1. orthorhombic Nb$_{5}$Ti (space group Cmmm), (100) surface plane, 6.9 Å thick: HSE06 density of states within about 0.2 eV of the Fermi energy 1.015 states/eV per atom
2. monoclinic AlGa$_{2}$B$_{2}$P$_{5}$ (space group Cm), germanium-on-gallium substitution (site 2 of 2), 1 in every 10 substituted: r2SCAN lattice parameter a 12.02 Å, unit-cell parameter b 3.570 Å, lattice parameter c 8.790 Å, mean dopant-site bond length (CN = 4) 2.343 Å, relative change in mean atomic volume -0.124 %